First-principles data

Formula, Symmetry, Case, Method, Workfunction [eV]
Li1 Sb1 Zr1 (001) surface, P4/nmm, -, r²SCAN, 2.94
Cu1 Pt3 Y2 (022̄1) surface, R3̄m, -, r²SCAN, 3.39
L12 YPt3, Pm-3m, (111) surface, r²SCAN, 4.34
S2 Sc4 Te1 (023) surface, Cmcm, -, GGA-PBEsol, 3.17
Ru5 V4 Zn1 (101̄7) surface, R3̄m, -, r²SCAN, 4.32
C1 Pb1 Zr3 (110) surface, Pm3̄m, -, r²SCAN, 3.00
L12 MgAg₃ (221) surface, -, -, r²SCAN, 4.11
N1 Ti3 Zn2 (211) surface, P4₁32, -, r²SCAN, 3.58
Al2 Pt3 Sr1 (112̄1) surface, P6/mmm, -, r²SCAN, 3.96
Mo5 Nb2 Ti5 (110) surface, C2/m, -, r²SCAN, 3.60
Y4HfN4, R-3m, (10-17) surface, r²SCAN, 2.62
A15 Zr3Sn, Pm-3n, (111) surface, r²SCAN, 3.58